DFT-HSE06 run on monoclinic HfO₂, Ru incorporated on the Hf sublattice, charge +1, spin 3/2, about C1 symmetry, nucleus: Ru with 6 O at 1.87 to 2.06 Å, part of the defect and with the most spin (remark: not checked against measurements) finished: e²Qq/h for ¹⁰¹Ru = 58.3 MHz, asymmetry parameter η = 0.03